{"compound": "OsBr3Cl", "space_group": "Cc", "method": "r2SCAN+rVV10", "electron density-of-states effective mass [m_e]": 9.2, "effective density of states in the conduction band at room temperature [per cm³]": 7e+20, "energy difference from the first conduction band to the next with the same spin [eV]": 0.08, "mh* [m_e]": 4.8, "DOS effective mass m*_DOS (holes) [m_e]": 4.8, "NV (300 K) [per cm³]": 2.7e+20}
{"compound": "Sn2NaK3O6", "space_group": "C2/m", "method": "r2SCAN", "electron density-of-states effective mass [m_e]": 0.38, "effective density of states in the conduction band at room temperature [per cm³]": 5.8e+18, "E_CB2 − E_CB1 [eV]": 3.33, "mh* [m_e]": 5.3, "DOS effective mass m*_DOS (holes) [m_e]": 8.3, "NV (300 K) [per cm³]": 6e+20}
{"compound": "K2PbHgBr6", "space_group": "R3", "method": "r2SCAN+rVV10", "electron density-of-states effective mass [m_e]": 0.92, "effective density of states in the conduction band at room temperature [per cm³]": 2.2e+19, "E_CB2 − E_CB1 [eV]": 2.63, "mh* [m_e]": 0.80, "DOS effective mass m*_DOS (holes) [m_e]": 2.1, "NV (300 K) [per cm³]": 7.7e+19}
{"compound": "AgYOS", "space_group": "Pcca", "method": "r2SCAN", "electron density-of-states effective mass [m_e]": 1.5, "effective density of states in the conduction band at room temperature [per cm³]": 4.8e+19, "E_CB2 − E_CB1 [eV]": 0.00, "mh* [m_e]": 1.2, "DOS effective mass m*_DOS (holes) [m_e]": 1.3, "NV (300 K) [per cm³]": 3.8e+19}
{"compound": "Pa2ThO7", "space_group": "R-3m", "method": "r2SCAN", "electron density-of-states effective mass [m_e]": 13, "effective density of states in the conduction band at room temperature [per cm³]": 1.1e+21, "E_CB2 − E_CB1 [eV]": 0.01, "mh* [m_e]": 3.9, "DOS effective mass m*_DOS (holes) [m_e]": 13, "NV (300 K) [per cm³]": 1.1e+21}
{"compound": "Rb3SbH2", "space_group": "P-1", "method": "r2SCAN+rVV10", "electron density-of-states effective mass [m_e]": 0.61, "effective density of states in the conduction band at room temperature [per cm³]": 1.2e+19, "E_CB2 − E_CB1 [eV]": 0.10, "mh* [m_e]": 3.3, "DOS effective mass m*_DOS (holes) [m_e]": 7.1, "NV (300 K) [per cm³]": 4.7e+20}
{"compound": "C12H8Cl2N2Pb", "space_group": "C2/c", "method": "r2SCAN+rVV10", "electron density-of-states effective mass [m_e]": 1.7, "effective density of states in the conduction band at room temperature [per cm³]": 5.8e+19, "E_CB2 − E_CB1 [eV]": 0.46, "mh* [m_e]": 4.0, "DOS effective mass m*_DOS (holes) [m_e]": 5.7, "NV (300 K) [per cm³]": 3.4e+20}
{"compound": "C4H9Cl3Sn", "space_group": "P2_1/m", "method": "r2SCAN+rVV10", "electron density-of-states effective mass [m_e]": 2.3, "effective density of states in the conduction band at room temperature [per cm³]": 8.9e+19, "E_CB2 − E_CB1 [eV]": 0.15, "mh* [m_e]": 2.2, "DOS effective mass m*_DOS (holes) [m_e]": 7.4, "NV (300 K) [per cm³]": 5.1e+20}